{"formula": "TaSn4S6Se4", "sg": "#156", "xc": "r2SCAN+D3(BJ)", "volume [Å³/atom]": 23.5}
{"formula": "NaLiGeTeO6", "sg": "#146", "case": "-2% equibiaxial strain in (0001)", "xc": "PET-MAD-S 1.6 (machine-learned potential)", "volume [Å³/atom]": 11.3}